crystal & symmetry & system & method & result & expt. \\
\hline
Zr$_3$Ta$_2$C$_5$ & No. 12 & W$_{Zr}$ (site 2 of 2), 1 out of 9 & r2SCAN & lattice constant a 5.600 Å; lattice constant b 3.234 Å; lattice constant c 13.38 Å; mean distance from the doped site to its 6 nearest neighbours 2.279 Å; change in volume per atom -1.605 % & - \\
Mg$_4$Ge$_4$SN$_7$ & No. 1 & short dopant–dopant distance & PBEsol & lattice constant a 7.749 Å; lattice constant b 7.854 Å; lattice constant c 8.602 Å; shortest distance between the two S atoms 3.217 Å & - \\
PtSeTe & - & sheet & r2SCAN & lattice constant a 3.849 Å; mean distance to the nearest neighbour 2.595 Å; height between the outermost atoms 2.714 Å; mean distance from Se to its 3 nearest neighbours 2.576 Å & - \\
Ge2InSbTe5 & P3m1 & - & r²SCAN+rVV10 & lattice constant a 4.207 Å; lattice constant c 17.45 Å & - \\
Li$_3$LaCSe & No. 8 & - & PBE & lattice constant a 6.988 Å; lattice constant b 4.035 Å; lattice constant c 6.811 Å & - \\
TaWCo$_6$ & No. 187 & Pt$_{Co}$ (site 1 of 2), doped with 5.56% platinum & PBEsol & lattice constant a 5.107 Å; lattice constant c 4.100 Å; mean distance from the doped site to its 12 nearest neighbours 2.577 Å; change in volume per atom 2.205 % & - \\
InBPAs & No. 156 & S$_{As}$, 1 out of 9 & PBEsol & lattice constant a 3.762 Å; lattice constant c 6.339 Å; mean distance from the doped site to its 3 nearest neighbours 2.470 Å; change in volume per atom 1.831 % & - \\
magnesium metasilicate ilmenite & - & - & LDA & lattice constant a 4.713 Å; lattice constant c 13.43 Å; density 3.871 g/cm³; mean distance to the nearest neighbour 1.804 Å; mean distance from Si to its 6 nearest neighbours 1.792 Å & a = 4.728, c = 13.559 Å (ilmenite type), density = 3.81 g/cm³ (ilmenite, from X-ray cell) \\